Calculated properties

Task: estimate the r²SCAN+rVV10 result for S5 Te2 [P-1].
Answer: net magnetization 0.00 μB per atom

Task: estimate the r²SCAN result for mackinawite (FeS).
Answer: net magnetization 0.00 μB per atom